Calculated properties

BaSrAs2 in P-6m2; PET-OMAD-S (machine-learned potential); volume: 32.5 Å³/atom